Calculated properties

Formula	Space group	System	Theory	Remark	Result
aqueous [In(C5H7O2)(OH)(H2O)3]⁺ ion	-	octahedral, singlet, ligand bound by 2 carbonyl O; ligand, in any protonation state: acetylacetonate	B3LYP-D4/C-PCM with no outer waters	-	shortest bond length from In to the ligand's carbonyl O 2.139 Å; longest bond length from In to the ligand's carbonyl O 2.153 Å; indium–hydroxide bond length 2.050 Å; shortest indium–water bond length 2.285 Å; longest In–O(aqua) distance 2.291 Å
amorphous indium gallium zinc oxide with an atomic ratio of In:Ga:Zn = 1:1:2	-	O atom (bonded to 2 In and 1 Ga at 1.88 to 2.10 Å), defect-free, quenched sample 6	r²SCAN with semicore states	such values missed their lab check; a learned potential made the glass	oxygen-17 quadrupolar coupling C_Q 5.09 MHz
interstitial Te inside the layer in free-standing monolayer GaTe	-	-	rev-vdW-DF2	-	lowest-energy charge state for a mid-gap Fermi level 0.00 e
moly disilicide(112) surface	I4/mmm	outer planes as cut: Mo/Si/Si/Mo at depths of 0.0/0.6/1.3/2.0 Å, axes: 3.2 × 3.2 × 7.9 Å	optB88-vdW//rev-vdW-DF2	not checked against measurements	surface energy σ (at mid-range chemical potentials) 2.99 J/m²